{"formula": "orthorhombic As4 K2 Zn5", "sg": "Cmcm, no. 63", "xc": "r²SCAN", "formation energy [eV atom⁻¹]": -0.45}
{"formula": "rhombohedral MgNiCm2O6", "sg": "R-3, no. 148", "xc": "HSE", "calculated band gap [eV]": 2.75}
{"formula": "monoclinic Bi2 Ga1 O5", "sg": "C2/c, no. 15", "xc": "r²SCAN", "plasma frequency [eV]": 0.87, "vF,rms [×10⁵ m/s]": 2.38, "electrical resistivity times electron MFP [×10⁻¹⁶ Ω m²]": 160, "lowest plasma frequency ωp [eV]": 0.46, "highest plasma frequency ωp in any direction [eV]": 1.32, "figure of merit ρλ along the optimal transport axis [×10⁻¹⁶ Ω m²]": 74.2}
{"formula": "Ni3V2Se8", "sg": "Pbam", "xc": "r²SCAN", "nearest-neighbour Ni–Se distance [angstrom]": 2.30, "nearest-neighbour V–Se distance [angstrom]": 2.42}
{"formula": "tetragonal Ag1 Co1 N1 Ni2", "sg": "P4/mmm, no. 123", "xc": "r²SCAN", "CIELAB lightness L*": 72, "CIE a*": 5, "b* coordinate in CIELAB colour space": 3, "chroma C*": 6}
{"formula": "C18H12CuN2O2", "sg": "P21/c", "xc": "r2SCAN+rVV10", "local magnetic moment on N [Bohr magnetons]": 0.05, "local magnetic moment on Cu [Bohr magnetons]": 0.65, "local magnetic moment on O [Bohr magnetons]": 0.07}
{"formula": "orthorhombic Al1 Mn2 O7 Sr2 Y1", "sg": "Ima2, no. 46", "xc": "r2SCAN+U", "energy above the convex hull [meV atom⁻¹]": 49, "ρ [g/cm3]": 4.76}
{"formula": "monoclinic Mg13 Mn1", "sg": "C2/m, no. 12", "xc": "r²SCAN", "remark": "metallic, and in good metals electrons carry most of the heat", "B/G": 1.97, "compressional wave velocity [km/s]": 5.78, "transverse sound velocity [km/s]": 3.18, "mean acoustic wave velocity [km/s]": 3.54, "TD [K]": 376, "amorphous limit of the lattice thermal conductivity [W/(m K)]": 0.86}